Calculated properties

CH₃NC(CH₃)NCH₂(ads) → CH₃NC(CH₃)NCH(ads) + H(ads) on the Ni(111) surface was studied in harmonic transition-state theory on rev-vdW-DF2 (remark: this method missed its lab check on barriers), where its log₁₀ of the forward rate constant kf (s⁻¹) at 200 °C equals 8.6, its log₁₀ of the forward rate constant kf (s⁻¹) at 300 °C equals 9.4, its log₁₀ of the forward rate constant kf (s⁻¹) at 400 °C equals 10.0, its log10 of the backward rate constant in site⁻¹ s⁻¹ at 300 °C and unit coverages equals 7.6 and its reactive sticking coefficient at 300 °C (log10) equals 0.0. Within harmonic transition-state theory on r2SCAN+rVV10//rev-vdW-DF2, the reaction Ru(CH3C(O)CC(CH3)O)(acac)2* → Ru(acac)2* + CH3C(O)CC(CH3)O* on Ru/Si-terminated CsCl-type RuSi(110) (acac: acetylacetonate) (remark: the same calculation in rev-vdW-DF2 missed its lab check on barriers) is found to have a log₁₀ of the forward rate constant kf (s⁻¹) at 200 °C of 8.6, a log₁₀ of the forward rate constant kf (s⁻¹) at 300 °C of 9.3, a log₁₀ of the forward rate constant kf (s⁻¹) at 400 °C of 9.8 and a log10 of the backward rate constant in site⁻¹ s⁻¹ at 300 °C and unit coverages of 6.8.